DFT results

HISS predicts that an O vacancy plus 2 H near the a-SiO₂/a-InGaZnO₄ heterointerface, model 2 (5.7 Å from interface 1 on the amorphous SiO₂ side) (remark: one site in one model; not checked against measurements) has an E_bind(2 H) referenced to free atoms, positive for binding, q = 0 for both initial and final states of 5.38 eV and a total energy gain from adding 2 free H atoms, with the Fermi level at the bottom of the conduction band of amorphous InGaZnO₄ of 5.38 eV.